DFT results

amorphous As30Ge12S32Te26 was studied in r2SCAN+rVV10 (remark: a learned potential made the glass), where its ε∞ equals 10.0 and its static dielectric constant equals 15.6.
amorphous Ge26As17Sb13Se44 was studied in r2SCAN+rVV10 (remark: a learned potential made the glass), where its ε∞ equals 11.0 and its static dielectric constant equals 19.7.
amorphous Al50Si39Mg11 oxide was studied in r2SCAN+rVV10 (remark: a learned potential made the glass), where its ε∞ equals 2.56 and its static dielectric constant equals 7.11.
Within r2SCAN+rVV10, Zn0.54Mg0.27Al0.19O1.1 glass (remark: a learned potential made the glass) is found to have an ε∞ of 3.47 and a static dielectric constant of 11.0.
Within r2SCAN+rVV10, amorphous Si73Al27 oxynitride with 73% N (remark: a learned potential made the glass) is found to have an ε∞ of 3.75 and a static dielectric constant of 8.83.
amorphous Ga22Ge15Se63 was studied in r2SCAN+rVV10 (remark: a learned potential made the glass), where its ε∞ equals 6.64 and its static dielectric constant equals 10.3.
SnInGaOx glass (Sn:In:Ga = 63:29:8) was studied in r2SCAN+rVV10 (remark: a learned potential made the glass), where its ε∞ equals 4.33 and its static dielectric constant equals 15.1.
Within r2SCAN+rVV10, Se0.51As0.34Ge0.15 glass (remark: a learned potential made the glass) is found to have an ε∞ of 8.25 and a static dielectric constant of 11.3.